Calculated properties

[r²SCAN] Ge2 Si2 Ta1 Ti3 in Pmm2, substitutional Mo impurity at the Ta site, 1 out of 4: substitutional energy = 0.33 eV
[r²SCAN] La3Rh2C2N3 in I4/mmm, O substituting for C, 1 in 10: substitutional energy = -0.42 eV